1. an extra Be atom in amorphous Ta50C25N25, relaxed from the largest voids, mean over sites: PBEsol on r2SCAN geometries (remark: not checked against measurements; a learned potential made the glass; the glass settled further at some sites; an estimate, as the glass settled further at some sites) E_sol vs. bulk Be -0.43 eV
2. HfN in Fm-3m, Br trapped at a vacancy of Hf, Br next to 6 N and 4 Hf, including the vacancy's formation, Br taken from Br2 gas, removed Hf referred to the pure element: PBEsol on rescaled r2SCAN geometries (remark: not checked against measurements) solution energy E_sol excluding zero-point energy 6.89 eV, solution energy including r2SCAN zero-point energy 6.92 eV
3. additional Sn atom in porous low-k organosilicate (SiCOH) containing two CH3 groups for every three Si, +1 charge state, Fermi level at the middle of the gap, averaged over supercells using the most stable site in each: PBEsol on r2SCAN geometries (remark: not checked against measurements; the glass is a bond-switching model) E_sol vs. bulk Sn 2.56 eV, solution energy relative to a free Sn atom -1.00 eV
4. W₂C in P3̄1m, No. 162, magnesium-on-tungsten substitution (MgW), chemical-potential range limited by precipitation of the pure elements or by vacancies forming spontaneously, without other compounds as competing phases: r2SCAN (remark: not checked against measurements) heat of solution of bulk magnesium at the W-rich limit -0.01 eV, heat of solution of bulk magnesium at the C-rich limit -0.05 eV
5. Y interstitial in a-SiBCN with 8% H, +1 charge state, Fermi level at the middle of the gap, averaged over supercells using the most stable site in each: r2SCAN (remark: not checked against measurements; the glass is a bond-switching model; the guest binds to a flaw of the glass in some cells; the glass settled further in some cells) E_sol vs. bulk Y -3.61 eV, solution energy relative to a free Y atom -7.72 eV
6. Ru2Al3 in I4/mmm, Ta on Ru's site, rich limits set by the pure elements or spontaneous vacancies, ignoring other compounds: optB86b-vdW on r2SCAN geometries (remark: not checked against measurements) heat of solution of bulk tantalum at the Ru-rich limit 1.77 eV, heat of solution of bulk tantalum at the Al-rich limit 0.09 eV
7. CoSi₂ in Fm3̄m, No. 225, potassium-on-cobalt substitution (KCo), chemical-potential range limited by precipitation of the pure elements or by vacancies forming spontaneously, without other compounds as competing phases: PBEsol on r2SCAN geometries (remark: not checked against measurements) heat of solution of bulk potassium at the Co-rich limit 6.87 eV, heat of solution of bulk potassium at the Si-rich limit 5.13 eV
8. AlOs in Pm3̄m, No. 221, antimony-on-osmium substitution (SbOs), chemical-potential range limited by precipitation of the pure elements or by vacancies forming spontaneously, without other compounds as competing phases: r2SCAN (remark: not checked against measurements) heat of solution of bulk antimony at the Os-rich limit 1.75 eV, heat of solution of bulk antimony at the Al-rich limit 0.86 eV